{"compound": "ordered Sn0.5Si0.5O2", "space_group": "#18", "system": "(010) facet, film 4.9 angstroms in thickness", "method": "LDA", "electron affinity [eV]": 5.42}
{"compound": "MgCdGe2As4", "space_group": "#82", "method": "r2SCAN", "highest Γ-point phonon frequency of the simulation cell [cm^-1]": 294.9, "CdGeAs2–MgGeAs2 mixing energy (I-42d endmembers as reference) [meV/atom]": -1.135}
{"compound": "wurtzite ZnS", "space_group": "P63mc", "system": "Fe substituting for Zn, 5.56% Fe", "method": "PBEsol", "M_tot per cell [μ_B]": 4, "maximum spin magnetic moment on a single atom [μ_B]": 3.411}
{"compound": "GeSi2N4", "space_group": "#122", "method": "PBE", "formation energy [eV/atom]": -0.66}
{"compound": "BeCdSi2P4", "space_group": "I-4", "system": "neutral Si-on-Be antisite, 32-atom cell", "method": "PBE", "calculated energy gap between occupied and unoccupied states [eV]": 0.000}
{"compound": "ordered Zr0.5Ti0.5Si", "space_group": "#31", "method": "PBE", "formation energy [eV/atom]": -0.84}
{"compound": "In3Al2GaP3As3", "space_group": "#8", "system": "(010) facet, film 12.3 angstroms in thickness", "method": "PBEsol", "average nearest-neighbour interatomic distance [Å]": 2.417, "height difference between the highest and lowest nuclei in the film [Å]": 10.83, "smallest interatomic separation [Å]": 2.324}
{"compound": "beta-Ge3N4", "space_group": "P63/m", "system": "(0001) surface, 4.6 Å film", "method": "PBE+D3(BJ)", "electron affinity [eV]": 5.58}
{"compound": "GaAlNAs", "space_group": "#156", "system": "neutral N vacancy (V(N)), pure-element reservoirs, 36-atom supercell", "method": "LDA", "remark": "doubtful: it includes the strain energy of another functional's geometry", "defect formation enthalpy ΔH_f [eV]": 1.84}
{"compound": "ordered InSe0.5S0.5", "space_group": "#156", "method": "PBE+D3(BJ)", "hole effective mass (harmonic mean over directions) [mₑ]": 0.174}
{"compound": "ordered Sn0.375Si0.625", "space_group": "#38", "system": "In substitutional on Sn (In(Sn)) (site 2 of 3), 1 of 12 replaced", "method": "r2SCAN", "ΔE_sub [eV]": 0.14}
{"compound": "KLiTaNbO6", "space_group": "#216", "method": "PBEsol", "D_calc [g cm⁻³]": 5.565, "average nearest-neighbour interatomic distance [Å]": 2.142, "length of lattice vector a [Å]": 7.918, "mean K–neighbor distance (12 nearest neighbors) [Å]": 2.799, "mean Li–neighbor distance (12 nearest neighbors) [Å]": 2.799}